First-principles data

We ran DFT-PBEsol on CrTiCN (P4/mmm) (-2% [100] uniaxial strain) (remark: not the ground state) and found that its magnetization M is 0.5 μB/atom.
We ran PET-MAD-S 1.6 (machine-learned potential) on HfZr2TiO8 (I-42m) (-0.8% uniaxial strain along [001]) and found that its volume is 11 Å³ per atom.
When Na2MnZnAs2 (P-4m2) is calculated with SevenNet-0 (machine-learned potential), the Voigt–Reuss–Hill shear modulus is 12.24 GPa, the E_Hill is 31.82 GPa and the highest Gamma-point phonon wavenumber of the calculated cell is 168.8 1/cm.
When TiTa2Al9 (Fmmm) (+1.5% biaxial strain in the (001) plane, other dimensions held) is calculated with DFT-r2SCAN, the near-Fermi-level density of states (DOS, window half-width ≈ 0.4 eV) is 0.252 states/eV per atom, the energy relative to the unstrained structure is 7.532 meV/atom and the average in-plane stress (tensile positive) is 4.966 GPa.
When Y2HfTiO7 (C2/m) (C2/m ordered phase, 0% dissimilar pairs) is calculated with MACE-MPA-0 (machine-learned potential), the energy relative to the Cm ordering is 6.356 meV/atom.
When Ag2Cu2Al (R3m) is calculated with DFT-PBEsol, the lattice constant a is 2.780 Å, the c lattice constant is 32.26 Å, the density is 8.533 g/cm3, the avg. NN distance rNN is 2.606 Å, the min. Cu–1NN distance is 2.507 Å and the longest Cu–neighbour distance in the first coordination sphere is 2.780 Å.
When delafossite ScCuO2 (R-3m) (+2.25% shear strain between [11-20] and [1-100]) is calculated with DFT-PBEsol (remark: without LO-TO splitting), the top zone-centre optical mode is 693 1/cm.
We ran PET-OMAD-S (machine-learned potential) on cubic perovskite cesium lead trifluoride (-0.75% (001) biaxial strain) and found that its energy relative to the unstrained structure is 0.820 meV/atom and its average in-plane stress (tensile positive) is -0.797 GPa.